Calculated properties

- a-Ga-Zn-O (cation ratio Ga:Zn = 5:1), Ga atom (bonded to 4 O; 3.73 Å from the defect) at an O vacancy (charge +2; the missing O was bonded to 2 Ga and 1 Zn; nearest metals Ga at 2.0 Å, Ga at 2.1 Å, Zn at 2.5 Å, Ga at 3.6 Å and Zn at 3.7 Å): r2SCAN (remark: such values missed their lab check; a learned potential made the glass) C_Q(⁷¹Ga) -19.5 MHz, quadrupolar asymmetry parameter η<sub>Q</sub> 0.87